{"compound": "Ba2CoF6", "space_group": "I4/mmm", "system": "(001) surface plane, F-terminated, with Ba beneath, from the bulk band edges", "method": "r²SCAN+U", "electron affinity χ [eV]": 1.68}
{"compound": "alpha-Al2O3", "system": "Hf(Al)–Si(Al) pair", "method": "hybrid DFT (HSE06)", "complex binding energy for p-type limit, EF = Ev (> 0 is attractive) [eV]": -0.36, "complex binding energy for EF = Ev + Eg/2 (> 0 is attractive) [eV]": -0.36, "complex binding energy for neutral defects (> 0 is attractive) [eV]": 3.14}
{"compound": "HfZrO4", "space_group": "Pc", "system": "Mg on Hf's site, an ordered alloy", "method": "hybrid DFT (HSE06)", "remark": "the host may rearrange around Mg_Hf(+1); a lower state of Mg_Hf(+1) may be missing", "spin magnetic moment in the +1 charge state [μ_B]": 1}
{"compound": "beta-Ga2O3", "space_group": "C2/m", "system": "Al on Ga's site next to F on O's site", "method": "DFT (r2SCAN)", "E(d = 3.53 Å) − E(nearest pair) for q = +1 (lowest found) [eV]": 0.01, "E(d = 3.65 Å) − E(nearest pair) for q = +1 (lowest found) [eV]": -0.02, "E(d = 4.4 Å) − E(nearest pair) for q = +1 (lowest found) [eV]": -0.02}
{"compound": "Ag5SiO4", "space_group": "Pnnm", "system": "(010) surface plane, O-terminated, with 2 O beneath, from the bulk band edges", "method": "hybrid DFT (HSE06)", "electron affinity χ [eV]": 4.86}
{"compound": "As8Te9", "space_group": "R-3m", "system": "(0001) surface plane, Te-terminated, with As, Te, As, Te and As beneath and, on the other side, Te-terminated, with As, Te, As, Te, Te, As, Te, As, Te and As beneath", "method": "r²SCAN+rVV10", "mean surface energy γ [J/m^2]": 0.18, "cleavage energy Ecl [meV Å⁻²]": 22.3, "tensile surface stress averaged over both faces and all in-plane directions [N/m]": 0.2}
{"compound": "SrAl2Te2Se2", "space_group": "Cccm", "system": "(010) surface plane, terminated by a half-occupied layer of Sr, with Te beneath", "method": "r²SCAN+rVV10", "outward relaxation of surface Sr atoms relative to the slab center [Å]": -0.80}
{"compound": "CuZn3InS5", "space_group": "P1", "system": "Zn on Cu's site, site 1a at 0.5 0.87 0.4, in the growth that favours it most", "method": "r²SCAN with HSE06 band edges", "remark": "further charges may be stable", "defect formation energy ΔHD,q (q = +1, EF = EV) [eV]": -1.02, "defect formation energy ΔHD,q (q = -1, EF = EV) [eV]": 3.36}
{"compound": "2H-BaNiO3", "space_group": "P63/mmc", "system": "interstitial Ni", "method": "r²SCAN with HSE06 band edges", "N_unpaired (q = +2)": 2, "N_unpaired (q = +1)": 1, "N_unpaired (q = 0)": 0.00, "N_unpaired (q = -1)": 1, "N_unpaired (q = -2)": 4}
{"compound": "Fe6Al2B", "space_group": "P-62m", "system": "(11-20) surface plane, Fe-terminated, with 2 Fe and Al2B beneath and, on the other side, Fe-terminated, with 2 Fe beneath", "method": "DFT (r2SCAN)", "mean surface energy γ [J/m^2]": 2.21, "tensile surface stress averaged over both faces and all in-plane directions [N/m]": 2.9}
{"compound": "Ca2MnGaO5", "space_group": "Ima2", "method": "r²SCAN+U", "Mn atomic magnetic moment μ(Mn) [μ_B]": 3.38}
{"compound": "Ba4RhCu", "space_group": "P2/m", "method": "r²SCAN+rVV10", "layer thickness between outermost atomic planes [Å]": 3.30, "monolayer strain on release from the crystal [%]": 0.0, "interlayer spacing in the crystal [Å]": 7.24, "distance of closest approach between atoms of different layers [Å]": 4.59}
{"compound": "β1-Cu3Al", "space_group": "Fm-3m", "system": "(111) surface, ending in half a plane of Cu over Cu and Al", "method": "DFT (r2SCAN)", "half the trace of the surface stress tensor (tensile positive) [N/m]": 0.7}
{"compound": "BiRhS", "space_group": "P213", "system": "(100) surface, ending in BiS over Rh, from the bulk band edges", "method": "DFT (r2SCAN)", "electron affinity χ [eV]": 4.28}
{"compound": "Ba2CaWO6", "space_group": "I4/m", "system": "vanadium-for-W substitution", "method": "r²SCAN with HSE06 band edges", "remark": "further charges may be stable", "luminescence band width at 300 K for capture of an electron by the defect with charge 0 [eV]": 0.74}
{"compound": "CsTmCdTe3", "space_group": "Cmcm", "system": "(010) surface plane, terminated by a half-occupied layer of Cs, with 2 Te beneath", "method": "r²SCAN+rVV10", "E_surf [J/m^2]": 0.29}